Calculated properties

silicon (space group P6<sub>3</sub>/mmc), interstitial Cu at the I3 (T2) stacking fault on (0001), net charge +1, measured from its minimum-energy position in the bulk by r2SCAN (VASP) (remark: not checked against measurements) -> segregation energy at a site with 2 silicon neighbours, 0.0 Å from the fault centre 0.009 eV, segregation energy at a site with 6 silicon neighbours, 0.0 Å from the fault centre 0.245 eV, segregation energy at a site with 6 silicon neighbours, 1.5 Å from the fault centre 0.056 eV, segregation energy at a site with 4 silicon neighbours, 2.8 Å from the fault centre -0.009 eV, segregation energy at a site with 6 silicon neighbours, 3.1 Å from the fault centre 0.080 eV, segregation energy at a site with 4 silicon neighbours, 3.5 Å from the fault centre -0.008 eV
molybdenum disilicide (space group I4/mmm), randomly distributed substitutional Mo on Si sites, Si-site fraction 9%, overall site fraction 5.8/100 by DFT (PBEsol) -> RMS atomic displacement from lattice sites 0.13 Å, largest principal strain against the perfect crystal at equal volume (in any cell, uncertain by up to 2 points) 1.3 %
gaseous W(CO)(N2), name: carbonyl(dinitrogen)tungsten by PBE0-D3(BJ)//ωB97X-D3(BJ) (remark: not checked against measurements; a ground state's spin is unsure) -> vertical ionisation energy (VIE) 6.93 eV, adiabatic ionization energy 6.82 eV, EA (adiabatic) 1.55 eV
otherwise hydrogen-terminated Ge(001) 2x1 surface, reaction SiH2Cl* + H* → SiH2* + HCl(g) (elimination from an adsorbed fragment; the group's Cl leaves with the other site's H) at neighbouring atoms of two dimers in one row (Ge-SiH2Cl and Ge-H), cell cross-section 2.56 nm² parallel to the surface by r2SCAN+rVV10 -> R(Cl-H) in the transition-state geometry, new bond 1.38 Å, d(Si–Cl) at the TS (bond cleaved) 3.08 Å, d(Ge–H) at the TS (bond cleaved) 2.18 Å, ν<sub>i</sub>(TS), lower bound 102 cm⁻¹
protolytic cleavage of a ligand from WCl<sub>5</sub> by (CH<sub>3</sub>)<sub>3</sub>CNH<sub>2</sub> yielding W((CH<sub>3</sub>)<sub>3</sub>CNH)Cl<sub>4</sub> and HCl in the gas phase by ωB97X-D3(BJ) -> newly formed W–N bond distance in product 1 1.88 Å, Mayer bond order of the new W-N bond in the first product 1.44, Hirshfeld stockholder charge on the first product's tungsten atom 0.55 e, H-Cl bond length in the second product (bond formed by the reaction) 1.28 Å, Mayer bond order of the new H-Cl bond in the second product 0.99
H_i at the NiAl(110)/Ru(0001) CSL interface, solute coverage 1 atom per 0.93 nm², 8:15 coincidence cell, 30° rotation, Ru strained -0.2% and -2.2% by r2SCAN meta-GGA (remark: not checked against measurements; an idealized interface, with no sites tried inside the Ru; the conductor would break within itself first) -> ΔE<sub>FS</sub> of an interstitial solute, bulk NiAl site to NiAl fracture surface (negative if bound) -1.18 eV
ordered In<sub>0.75</sub>Al<sub>0.25</sub>As (space group P-43m), Ta<sub>i</sub> center, atomically ordered alloy, each species in equilibrium with its pure elemental phase by HSE06 hybrid DFT (remark: a lower state may be missing; a hybrid suits this metal reservoir poorly; not checked against measurements) -> defect formation enthalpy with the Fermi energy at midgap 3.43 eV, lowest-formation-energy charge state at midgap 3 e, E<sub>form</sub> at the VBM (q = +4) 1.50 eV, E<sub>form</sub> at the VBM (q = +3) 1.87 eV, E<sub>form</sub> at the VBM (q = +2) 2.53 eV, E<sub>form</sub> at the VBM (q = +1) 3.25 eV
isolated system of one neutral silver atom and one neutral osmium atom, ΔE = E<sub>pair</sub> − ΣE_atom, lowest electronic state identified by scalar-relativistic CCSD(T) (remark: not checked against measurements; lacks spin-orbit coupling, which matters here) -> interaction energy at a separation of 1.8 Å 7.606 eV, interaction energy at a separation of 2 Å 2.232 eV, interaction energy at a separation of 2.2 Å -0.085 eV, interaction energy at a separation of 2.4 Å -0.912 eV
low quartz (silica), Li<sub>i</sub> center, charge 0, spin 1/2, about C1 symmetry, nucleus: O with 2 Si at 1.61 to 1.63 Å, 3.29 Å from the atom with the most spin by r2SCAN on HSE06 geometries (remark: this charge is never the stable one; its structure isn't quite that of the measured centre; in a test radical the isotropic part was over 25% off the all-electron value) -> isotropic part of the ¹⁷O hyperfine tensor -15.8 MHz, anisotropic ¹⁷O hyperfine coupling constant b (A∥ = a + 2b) -2.25 MHz
gas-phase bond fission of ScCl<sub>3</sub>(NH<sub>3</sub>) yielding ScCl<sub>2</sub>(NH<sub>3</sub>) + Cl by PBE0-D3(BJ)//ωB97X-D3(BJ) (remark: not checked against measurements) -> bond strength (BDE, 0 K) 5.23 eV
gas-phase dissociation InMe3(NHMe2)⁺ → InMe3 + HNMe2⁺ by ωB97M-V//ωB97X-D3(BJ) (remark: not checked against measurements) -> reaction energy for dissociation at 0 K 1.59 eV
gaseous (CH3)2NNH2, at 10 Pa with 100 Pa N<sub>2</sub> as the bath gas by unimolecular rate theory on PBE0-D3(BJ) (remark: the same calculation in ωB97M-V missed its lab check on main-group rates) -> log10 of an upper bound on the total one-step unimolecular decomposition rate in s⁻¹ at 100 °C -15.7, log10 of an upper bound on the total one-step unimolecular decomposition rate in s⁻¹ at 200 °C -8.5, log10 of an upper bound on the total one-step unimolecular decomposition rate in s⁻¹ at 300 °C -4.0, log10 of an upper bound on the total one-step unimolecular decomposition rate in s⁻¹ at 400 °C -1.1, minimum possible temperature for the overall single-step unimolecular decomposition rate to reach 0.01 s⁻¹ 365 °C
hcp Ru(10-10) surface with a single O adatom per surface supercell, as-cut d<sub>12</sub> = 0.78 Å, 92 Å² surface cell by r2SCAN + Boltzmann transport (remark: this method missed its lab check) -> fraction of drift momentum lost in surface scattering, 1 - p (0 if specular) 0.663, surface-scattering contribution to the resistivity–thickness product per surface, thick-film limit, averaged over current directions 4.49 μΩ cm nm, (ρ − ρ<sub>bulk</sub>)·d per surface of a thick film, current parallel to [1-210] 5.55 μΩ cm nm, (ρ − ρ<sub>bulk</sub>)·d per surface of a thick film, current parallel to [0001] 3.41 μΩ cm nm, diffuse scattering cross section per defect 19.3 Å², Δ(ρt) relative to the clean surface, per defect per nm² 1.31 μΩ cm nm
bare Rh(111), C atom (in CO; bonded to O, and to 3 Rh of the surface) of the adsorbed product of the step CoCp(CO)2 → Co(C5H5)(CO)* + CO*, coverage 1.01 per nm² by r2SCAN ΔSCF on r2SCAN+rVV10 geometries (remark: not checked against measurements; the product may have lower forms) -> shift in carbon 1s binding energy from that of carbon bonded to oxygen and cobalt in dicarbonyl(cyclopentadienyl)cobalt vapour, once the work function of the surface without the adsorbate is added -2.42 eV, initial-state part of the C 1s shift (relative to C bonded to O and Co in gaseous CoCp(CO)2, after adding the adsorbate-free surface's work function) 0.62 eV, final-state (screening) part of the C 1s shift (relative to C bonded to O and Co in gaseous CoCp(CO)2, after adding the adsorbate-free surface's work function) -3.04 eV
Hf<sub>0.5</sub>Zr<sub>0.5</sub>O<sub>2</sub> in the polar orthorhombic (Pca2₁) phase with anion-site N (3.12%) and compensating vacancies on 1.56% of the O sites, unstressed, one Hf<sub>16</sub>Zr<sub>16</sub>O<sub>61</sub>N<sub>2</sub> special quasi-random structure, single-domain, long axis labelled 1, positive 3 along the polarization relative to the fluorite parent phase by HSE06 hybrid DFT (remark: not checked against measurements) -> elastic stiffness coefficient c11 (Voigt notation) 373 GPa, elastic stiffness coefficient c22 (Voigt notation) 408 GPa, elastic stiffness coefficient c33 (Voigt notation) 414 GPa, elastic stiffness coefficient c23 (Voigt notation) 135 GPa, elastic stiffness coefficient c13 (Voigt notation) 109 GPa, elastic stiffness coefficient c12 (Voigt notation) 143 GPa
pseudomorphic Al0.25Ga0.75N on GaN(0001), N atom (bonded to 1 Al at 1.89 Å and 3 Ga at 1.95 Å; 5.1 Å from the defect's centre; 4.2 Å into the Al0.25Ga0.75N from the interface at the N face (000-1) of GaN) at an N vacancy (charge 0; spin moment 1 μB; 0.9 Å into the GaN from the interface at the N face (000-1) of GaN) in a stack by PBEsol ΔSCF on HSE06 geometries (remark: atoms' shifts narrowly missed their lab check; one small model of the interface; the alloy is an ordered stand-in; the mean of any spin-split line) -> ΔBE (N 1s, same atom, with defect minus without) 0.05 eV